DFT results

Formula  System  Method  Remark  Average length of the stretching bonds [Å]  Cartesian spring constant between the bonded atoms along the internuclear axis [eV/Å²]
(101)-oriented alpha-cristobalite SiO<sub>2</sub> with 4.9 Q3 Si-OH surface sites per nm²  band of the Hf-O stretch of OH bonded to Hf (mixed with the motion of the slab's own bonds; one mode per cell) at the reacting site after the step O-HfBr3* + H2O → O-HfBr2(OH)* + HBr (earlier: HfBr4 binds at O-H and loses Br as HBr), 1.6 nm² cell  r²SCAN+rVV10  the product may have lower forms  1.908  24.9